Simulation summary

compound  symmetry  case  functional  remark  result
4H-SiC  P63mc  C on Si's site next to F on C's site, 4H polytype, charge -1, Cs symmetry  HSE06 at r2SCAN's lattice  -  interatomic distance d_C–C from the defect C, averaged over 3 adjacent C atoms 1.607 angstrom; F-Si bond distance at the defect site 1.610 angstrom
β-Si3N4  P63/m  Sn migration by the interstitial mechanism, path: the lowest for long-range travel along one line, charge +2  r²SCAN  not checked against measurements  lowest principal component of the activation elastic dipole tensor, transition state minus the orientation average of the ground state (positive if the crystal expands) -0.1 eV; ΔP_2 (ΔP_1 ≤ ΔP_2 ≤ ΔP_3), principal values of the saddle-point elastic dipole minus the orientation-averaged ground-state dipole, positive = expansive 0.5 eV; largest principal value of the saddle-point elastic dipole tensor relative to the orientationally averaged ground-state dipole tensor (positive for lattice expansion) 0.5 eV
gas-phase dissociation pyrazole⁺ → C3H3N2⁺ (SMILES C1=C[N]N=C1) + H  -  -  ωB97M-V//ωB97X-D3(BJ)  not checked against measurements  reaction energy for dissociation at 0 K 4.97 eV
HfO2  P42/nmc  B on O's site  r²SCAN  -  nearest-neighbor B-O distance (charge state +5) 1.46 angstrom; displacement of B from the lattice site in charge state +5 2.21 angstrom; nearest-neighbor B-Hf distance (charge state -3) 2.10 angstrom; displacement of B from the lattice site in charge state -3 0.26 angstrom
gaseous InEt2  -  name: diethylindium  binary-encounter-Bethe (BEB) theory on Hartree-Fock orbitals with an ωB97M-V threshold  not checked against measurements  electron-impact ionization rate constant (Maxwellian EEDF, T_e = 2 eV) 1.1e-15 m³/s; electron-impact ionization rate constant (Maxwellian EEDF, T_e = 3 eV) 5.6e-15 m³/s; electron-impact ionization rate constant (Maxwellian EEDF, T_e = 5 eV) 2.7e-14 m³/s; electron-impact ionization rate constant (Maxwellian EEDF, T_e = 10 eV) 1.2e-13 m³/s
amorphous InGaZnO4 with 6.9 OH per 100 Å² of surface  -  reaction O-[C3H9Si]* + Hf(NMe2)4 → O-Hf(NMe2)3* + [C3H9Si]NMe2 (Hf(NMe2)4 = tetrakis(dimethylamido)hafnium) at a full inhibitor layer of (dimethylamino)trimethylsilane (bound by SiMe3(NMe2) + H* → SiC3H9* + C2H7N; 3.4 per nm²), less one molecule per cell,, 1.16 nm² supercell, gas pressure 10 Pa  transition-state theory on rev-vdW-DF2//r2SCAN+rVV10  not checked against measurements; one patch of a glass that a learned potential made; the slab has a lower form; with estimated vibrations  log10(net TOF / s⁻¹) at 150 °C, without competing reactions -29.7; log10(net TOF / s⁻¹) at 250 °C, without competing reactions -25.3; log10(net TOF / s⁻¹) at 350 °C, without competing reactions -22.3
gas-phase reaction Ru(C2H5)Cp(CO) + Si(NH2)4 → RuH(NHSi(NH2)3)(C2H5)Cp(CO)  -  second reactant: a molecular model of an amino group; surface modeled: silicon nitride  ωB97M-V//ωB97X-D3(BJ)  not checked against measurements; a species has a lower, rearranged form  enthalpy of reaction at 298 K 67.4 kJ/mol; reaction free energy ΔG at 100 °C and 1 bar 134.0 kJ/mol; reaction free energy ΔG at 200 °C and 1 bar 152.8 kJ/mol; reaction free energy ΔG at 300 °C and 1 bar 171.5 kJ/mol; reaction free energy ΔG at 400 °C and 1 bar 190.2 kJ/mol
amorphous SiO2 with 4.1 OH per 100 Å² of surface  -  reaction O-H* + Ru(tmm)(CO)3 → O-Ru(CO)3(tmm·H)* (Ru(tmm)(CO)3 = tricarbonyl(trimethylenemethane)ruthenium) at a full inhibitor layer of 1,3-dimethylimidazol-2-ylidene (bound by IMe + H* → C5H9N2*; 0.7 per nm²), lateral cell area: 1.45 nm²  r2SCAN+rVV10  one patch of a glass that a learned potential made; the slab has a lower form  r‡(H–C) for the reacting atoms 1.64 angstrom; r‡(Ru–O) for the reacting atoms 2.38 angstrom; r‡(O–H) for the reacting atoms 1.08 angstrom; r‡(Ru–C) for the reacting atoms 3.32 angstrom
amorphous indium gallium zinc oxide with an atomic ratio of In:Ga:Zn = 3:1:1  -  O atom (bonded to 2 In and 1 Zn; 3.83 Å from the defect) at an O vacancy (charge +2; the missing O was bonded to 4 In; nearest metals In at 2.4 Å, Ga at 2.4 Å, In at 2.6 Å, In at 2.7 Å and In at 2.7 Å)  LAK on r2SCAN geometries  such values missed their lab check; a learned potential made the glass; the structure isn't a minimum in HSE06  electric quadrupole coupling constant C_Q of the O-17 nucleus 4.61 MHz
bare Co(0001)  -  reaction HfCl4 → HfCl3* + Cl* at a full inhibitor layer of acetylacetone (enol) (bound by Hacac → C5H7O2* + ½ H2; 2.7 per nm²), less one molecule per cell,, 1.47 nm² cell  optB88-vdW//r2SCAN+rVV10  not checked against measurements  energy of the adsorbed products relative to the separated reactants -1.61 eV
the reaction Ru(dmbd)* + O* → Ru(CH3C(CH)C(CH2)CH3)* + OH* on Ru(0001)  -  dmbd: 2,3-dimethylbutadiene  optB88-vdW//rev-vdW-DF2  this method puts whole depositions too far uphill  reaction energy for separately adsorbed reactants and products 0.66 eV
Hf-substituted anatase TiO2 (1 Hf on Ti sites per 8 formula units)  -  monoclinic Cm-phase film, (101) orientation, biaxial strain of -2%  PBEsol  not checked against measurements  lowest non-acoustic phonon frequency at the gamma point (24-atom cell, LO-TO splitting omitted) 53 cm-1; maximum optical phonon frequency at Γ (24-atom cell, LO–TO splitting neglected) 860 cm-1